DFT results

GGA-PBEsol gives rhombohedral AgCaCl₆ in No. 166 a density of states N(E) averaged over approximately EF ± 0.2 eV of 0.251 states/eV per atom.
WC gives tetragonal Ru₂NdAsP in No. 107 (constrained to the LaRu₂AsP lattice) a density of states N(E) averaged over approximately EF ± 0.2 eV of 3.264 states/eV per atom, a spin polarisation near the Fermi level of 84.36 % and a maximum local spin moment of 3.330 Bohr magnetons.
DFT-LDA gives cubic Co₅Ti in No. 216 ((001) biaxial strain, ε = +0.75%) a density of states N(E) averaged over approximately EF ± 0.2 eV of 1.387 states/eV per atom, a spin polarisation near the Fermi level of -61.22 %, a maximum local spin moment of 1.631 Bohr magnetons, a MAE per atom (> 0 for easy axis) of -0.006 meV/atom, a magnetocrystalline anisotropy energy density (positive for an easy axis) of -0.094 MJ/m³ and an orbital magnetic moment μL of the most magnetic species of 0.061 Bohr magnetons.
TASK gives cubic SnCo₄U in No. 216 a density of states N(E) averaged over approximately EF ± 0.2 eV of 1.050 states/eV per atom.
HSE06 hybrid DFT gives tetragonal AgTi₂ in No. 139 (-0.75% uniaxial deformation along [100]) a density of states N(E) averaged over approximately EF ± 0.2 eV of 0.390 states/eV per atom and an average Fermi velocity of 5.169 10⁵ m/s.
rVV10 gives tetragonal ordered InAs₀.₅P₀.₅ in No. 123 (+0.75% shear, axes [001] and [110]) a density of states N(E) averaged over approximately EF ± 0.2 eV of 0.635 states/eV per atom.
HLE17 predicts that SrNiCuAu in Pm (+0.5% biaxial strain in the (100) plane) has a density of states N(E) averaged over approximately EF ± 0.2 eV of 0.418 states/eV per atom.
GGA-PBEsol gives tetragonal CrRuLaSi₂ in No. 119 a density of states N(E) averaged over approximately EF ± 0.2 eV of 0.509 states/eV per atom, a spin polarisation near the Fermi level of 25.03 %, a GH of 64.69 GPa, an aggregate Young's modulus Y (VRH) of 165.8 GPa, a single-crystal elastic constant C11 of 199.5 GPa and a single-crystal elastic constant C12 of 93.96 GPa.